Computed values

According to DFT-r2SCAN, Li substituting for Cd (site 2 of 4) in CdZnSSe (R3m) (1 in 12) has a unit-cell edge length a of 4.019 Å, a cell length c of 81.13 Å, a mean dopant–neighbour distance over the 4 closest atoms of 2.421 Å and a per-atom volume change ΔV/V0 of -1.390 %.